Ga2Ta5C3 (R-3m) | vdW-DF2 | density of electronic states g(E) within roughly 0.4 eV on either side of the Fermi level 0.290 states/eV per atom
zinc monoxide(110) (I4/m), 11.6 Å film | WC (remark: doubtful: it includes the strain energy of another functional's geometry) | surface formation energy 0.63 J/m²
Sc3SiSe2 (Immm) | PBEsol | density of electronic states g(E) within roughly 0.4 eV on either side of the Fermi level 0.339 states/eV per atom | G_H 55.74 GPa | Young's modulus E in the Hill approximation 137.7 GPa | Poisson's ratio ν_H in the Hill approximation 0.235
ZrTl4Te4 (C2/m) | r2SCAN+rVV10 (remark: doubtful) | effective mass of electrons 0.49 m0
Bi2La4AsN2 (C2/m) | r2SCAN | calculated band gap E_g 0.00 eV
MoTaS3Se (Cm) | rev-vdW-DF2 | density of electronic states g(E) within roughly 0.4 eV on either side of the Fermi level 0.387 states/eV per atom
Au3Pt4 (R-3m), Pd_Pt (site 1 of 2), 6.25% Pd | r2SCAN | cell length a 2.824 Å | unit cell dimension c 49.24 Å | average of the 12 shortest interatomic distances from the doping site 2.825 Å | per-atom volume change ΔV/V_0 -0.118 %
Al6Cu3Ru (P3m1), neutral V_Cu (site 3 of 3), 40-atom cell, from the pure elements | PBEsol | defect formation energy 1.50 eV
In2ScYN4 (P2/m), neutral V_In (site 1 of 2), 32-atom cell | PBEsol+SOC | M_tot per cell 2.942 μ_B | highest spin magnetic moment among all atomic sites 0.256 μ_B | magnitude of the largest atomic orbital magnetic moment 0.001 μ_B
Mo6Ta5Hf(001) (Immm), 20.4 Å film | r2SCAN+SOC | E_vac − E_F 4.74 eV
AlCuV (I4mm) | OFR2 | density of electronic states g(E) within roughly 0.4 eV on either side of the Fermi level 0.544 states/eV per atom
Ag2RhMg3(10-10) (P-3m1), 7.8 Å film | mTASK | E_vac − E_F 3.27 eV
Ga3InN2Sb2(11-20) (R3m), 5.7 Å film | PBEsol | ionization potential 4.50 eV
MoRb2Br5I (I4mm), neutral V_Mo, 36-atom cell | AM05 | density of electronic states g(E) within roughly 0.4 eV on either side of the Fermi level 0.361 states/eV per atom | spin polarisation of the electronic states near the Fermi level 91.43 % | M_tot per cell 5.999 μ_B | highest spin magnetic moment among all atomic sites 1.687 μ_B
Cs2Te3 (Cmc21), (110) surface, 6.9 Å film | r2SCAN | surface formation energy 0.15 J/m²
BeMgSe2 (Cm), As_Se (next to 1 Be), 1 in 24 | PBEsol | ΔE_sub 2.60 eV
SnAs (R3m) | PET-OMAD-S (machine-learned potential) (remark: doubtful: it includes the strain energy of another functional's geometry) | enthalpy of formation -0.01 eV atom⁻¹
Ag4AlInGa2S8 (C2/m) | PET-OMAD-S (machine-learned potential) | max. Γ phonon freq. (computed cell) 422.6 cm-1 | mixing energy relative to Ag2InGaS4 and Ag2AlGaS4 in the P-3m1 structure -0.267 meV atom⁻¹
Sn4AuPd (P4/mmm) | PET-OMAD-S (machine-learned potential) | bulk modulus 77 GPa
Cd5S2Se3 (C2), (100) surface, 9.5 Å film | r2SCAN | conduction band minimum below the vacuum level 4.63 eV
Al3Ga5Sb8 (Cm) | HSE06 | calculated maximum bandgap in the neighbourhood of the Fermi energy 1.031 eV | calculated E_LUMO − E_HOMO 1.031 eV
HfIn2Cl2Br4(110) (C2/m), 11.7 Å film | HISS | ionization potential 7.20 eV
SnInSe3, atomically thin sheet | r2SCAN | cell length a 6.824 Å | vertical distance between the top and bottom atoms 3.602 Å
Ta2VSi2 (P4/mbm) | PET-OMat-S (machine-learned potential) | volume per atom 15.0 A^3/atom